Computed values

GLLB-SC run on B2 barium sulphide, at p = 1.5 GPa (remark: doubtful) finished: hole effective mass (harmonic mean over directions) = 0.518 m₀